Simulation summary

monoclinic Mg3 O8 Ta2 [C2/c], hole carriers by HSE06 + SOC => maximum PF/τ at 300 K 12 ×10¹⁰ W/(m K² s), maximum PF/τ at 600 K 19 ×10¹⁰ W/(m K² s), maximum PF/τ at 900 K 20 ×10¹⁰ W/(m K² s)
triclinic Li₂C₆H₄O₈S₂·2H₂O [P1̄], conduction electrons by HSE06 + SOC (remark: The electrons are so heavy that they may hop rather than move in bands, which the calculation assumes) => maximum PF/τ at 300 K 5.5 ×10¹⁰ W/(m K² s), maximum PF/τ at 600 K 6.3 ×10¹⁰ W/(m K² s), maximum PF/τ at 900 K 5.6 ×10¹⁰ W/(m K² s)